Computed values

Formula  Space group  System  Functional  Remark  Result  lab value
Ba3Ni3As4  C2/m  -  DFT (r2SCAN)  -  net moment 0.00 μB per atom  -
Ag<sub>3</sub>ScSb<sub>2</sub>  R-3m  -  r2SCAN+rVV10  -  energy of formation -0.18 eV per atom  -
Ni<sub>3</sub>CdXeO<sub>8</sub>  R-3m  start: HSE06  DFT (HSE06)  -  band gap of the HSE06 run from which G0W0 starts 2.27 eV  -
CoMn<sub>2</sub>Y  Cmcm  -  DFT (r2SCAN)  -  density 6.14 g/cm³; energy above competing phases 75 meV/atom; cohesive energy 3.92 eV/atom; states at Fermi level 0.76 per eV per atom  -
Zr<sub>4</sub>Y<sub>2</sub>O<sub>11</sub>  Cc  -  hybrid DFT (HSE06)  -  computed least direct gap 5.84 eV; computed band gap with spin-orbit coupling 5.79 eV  -
NiCo<sub>8</sub>Ge  Cmmm  double counting: fixed, bands: r2scan, kelvin: 600  r2SCAN+DMFT at 600 K with a fixed double counting  -  magnetic ions' share of the states at the poorer edge of the gap by DMFT, taken as 0 if there is no gap or a wide band sets it 0.00 %  -
Co<sub>8</sub>Mn<sub>4</sub>Ge<sub>3</sub>P  Pm-3m  -  DFT (r2SCAN)  -  shear modulus 106 GPa; Young's modulus 274 GPa  -
W<sub>3</sub>N<sub>5</sub>  Cmcm  -  DFT (r2SCAN)  -  density 10.69 g/cm³; energy above competing phases 163 meV/atom; cohesive energy 6.34 eV/atom; states at Fermi level 0.18 per eV per atom  W0.6N (alloy, δ_H^IV, P63): density = 10.63 g/cm³ (film, X-ray density from approximate composition)
Sr<sub>5</sub>GeP<sub>2</sub>  Cmcm  no spin  DFT (r2SCAN)  -  density 3.78 g/cm³; cohesive energy 3.46 eV/atom; states at Fermi level 0.023 per eV per atom  -
Au2SbO3  Pnn2  -  r2SCAN+rVV10  -  density 10.24 g/cm³; energy above competing phases 309 meV/atom; cohesive energy 3.75 eV/atom  -
Ni<sub>4</sub>Ca<sub>3</sub>  P-6m2  -  DFT (r2SCAN)  the magnetic order is undecided  net moment 0.11 μB per atom  -
RaRhCuH6  P63/m  -  DFT (r2SCAN)  -  energy of formation -0.36 eV per atom  -